Q: What does CCSD(T)//ωB97X-D3(BJ) give for the protonolysis reaction Ta(OH)2Cl3(g) + H2O(g) → Ta(OH)3Cl2(g) + HCl(g) (remark: the same calculation in ωB97M-V missed its lab check on transition metals' reaction enthalpies)?
A: The reaction enthalpy at 298 K is -2.6 kJ/mol.

Q: What does r2SCAN-D4//ωB97X-D3(BJ) give for the addition reaction MoO2Br2 + HF → MoO(OH)Br2F in the gas phase (remark: not checked against measurements)?
A: The reaction enthalpy at 298 K is -25.9 kJ/mol.

Q: What does CCSD(T)//ωB97X-D3(BJ) give for the gas-phase abstraction pathway from RhF6 + SiCl3 to RhF5 + SiCl3F (remark: the same calculation in ωB97M-V missed its lab check on transition metals' reaction enthalpies)?
A: The reaction enthalpy at 298 K is -481.1 kJ/mol.

Task: estimate the ωB97M-V//ωB97X-D3(BJ) result for the gas-phase ligand exchange Cu(iPr-amd) + SiH2Cl2 → CuH + SiHCl2N(C(CH3)(NCH(CH3)2))(CH(CH3)2) (iPr-amd: N,N'-diisopropylacetamidinate) (remark: not checked against measurements).
Answer: reaction enthalpy at 298 K -33.3 kJ/mol, Gibbs energy of reaction at 100 °C and 1 bar -19.4 kJ/mol, Gibbs energy of reaction at 200 °C and 1 bar -15.8 kJ/mol, Gibbs energy of reaction at 300 °C and 1 bar -12.3 kJ/mol and Gibbs energy of reaction at 400 °C and 1 bar -8.9 kJ/mol

Q: What does CCSD(T)//ωB97X-D3(BJ) give for the vapor-phase abstraction reaction of Nb(CH3)3Cl2 with oxygen atoms producing Nb(CH2)(CH3)2Cl2 and OH (remark: the same calculation in ωB97M-V missed its lab check on transition metals' reaction enthalpies; a species has a lower, rearranged form)?
A: The reaction enthalpy at 298 K is -18.7 kJ/mol.

Q: What does PBE0-D3(BJ)//ωB97X-D3(BJ) give for the addition reaction OsO4 + HBr → OsO3(OH)Br in the gas phase (remark: not checked against measurements)?
A: The reaction enthalpy at 298 K is 42.5 kJ/mol.

Task: estimate the PBE0-D3(BJ)//ωB97X-D3(BJ) result for the gas-phase ligand exchange Nb(CH3)F4 + Al(CH3)3 → Nb(CH3)2F3 + Al(CH3)2F (remark: not checked against measurements).
Answer: reaction enthalpy at 298 K -31.0 kJ/mol

Task: estimate the PBE0-D3(BJ)//ωB97X-D3(BJ) result for the gas-phase ligand exchange ScH2Br + SiH4 → ScH3 + SiH3Br (remark: not checked against measurements).
Answer: reaction enthalpy at 298 K 148.5 kJ/mol